First-principles data

Compound; Symmetry; System; Theory; Total boron spin population [electrons]; Total carbon spin population [electrons]; Total nitrogen spin population [electrons]; Total silicon spin population [electrons]
h-BN; P63/mmc; C on N's site next to Si on B's site, at the measured lattice, charge +1, spin 1/2, about Cs symmetry; DD-PBE0 on HSE06 geometries; 0.08; 0.66; 0.24; 0.03